## Si-doped InAs (F-43m, 6.6×10²⁰ cm⁻³, 3.7% of In sites substituted), periodic array of neutral dopants, at the undoped r2SCAN+rVV10 lattice, no spin-orbit coupling
LAK on r²SCAN geometries results
remark: not checked against measurements; the band is ill-defined at some k-points; the Fermi level is uncertain; the sampled k-points may miss some valleys
Fermi level above the conduction band edge: 1.263 eV

## As-substituted 4H-SiC (P63mc, dopant concentration 7.6×10²⁰ cm⁻³, 1.56% of Si positions), periodic array of neutral dopants, site beside 4 C (quasi-cubic), at the undoped r2SCAN lattice, site symmetry 3m, no spin-orbit coupling
LAK on r²SCAN geometries results
remark: not checked against measurements; another form is close in energy, and other methods may prefer it
Fermi level above the conduction band edge (undoped host with as many electrons in rigid bands): 0.284 eV
density of states at the Fermi level (undoped host with as many electrons in rigid bands): 5.8e+21 per eV per cm³

## Si (Fd-3m) doped with 1.85 at.% substitutional Bi (9.2×10²⁰ cm⁻³), periodic array of neutral dopants, at the undoped r2SCAN lattice, no spin-orbit coupling
LAK on r²SCAN geometries results
remark: not checked against measurements
Fermi level above the conduction band edge: 0.254 eV

## InGaZnO4 (R3m) with Al on 6.25% of the Zn sites (7.7×10²⁰ cm⁻³), crystal with Ga and Zn in separate layers, periodic array of neutral dopants, at the undoped r2SCAN lattice, no spin-orbit coupling
TASK on r²SCAN geometries results
remark: not checked against measurements
Fermi level above the conduction band edge (undoped host with as many electrons in jellium): 0.925 eV

## 3C-SiC (F-43m) with P on 6.25% of the C sites (3.0×10²¹ cm⁻³), periodic array of neutral dopants, at the undoped r2SCAN lattice, no spin-orbit coupling
LAK on r²SCAN geometries results
remark: not checked against measurements
Fermi level above the conduction band edge (undoped host with as many electrons in rigid bands): 0.940 eV
density of states at the Fermi level (undoped host with as many electrons in rigid bands): 5.6e+21 per eV per cm³

## P-4m2 Si3Ge doped with 1.5×10²¹ cm⁻³ Bi (4.17% of the Si sites), ordered alloy, periodic array of neutral dopants, site beside 2 Si and 2 Ge, at the undoped r2SCAN lattice, site symmetry mm2, no spin-orbit coupling
LAK on r²SCAN geometries results
remark: not checked against measurements; another form is close in energy, and other methods may prefer it
Fermi level above the conduction band edge (undoped host with as many electrons in rigid bands): 0.499 eV
density of states at the Fermi level (undoped host with as many electrons in rigid bands): 7.3e+21 per eV per cm³

## R3m InGaZnO4 with Zr substituted for 6.25% of the Ga atoms (7.7×10²⁰ cm⁻³), crystal with Ga and Zn in separate layers, periodic array of neutral dopants, at the undoped r2SCAN lattice, no spin-orbit coupling
LAK on r²SCAN geometries results
remark: not checked against measurements
Fermi level above the conduction band edge (undoped host with as many electrons in jellium): 0.973 eV

## GaN:S (P6₃mc) with [S] = 9.2×10²⁰ cm⁻³ (2.08% of N sites), periodic array of neutral dopants, at the undoped r2SCAN lattice, no spin-orbit coupling
r²SCAN results
remark: not checked against measurements
Fermi level above the conduction band edge (undoped host with as many electrons in jellium): 1.177 eV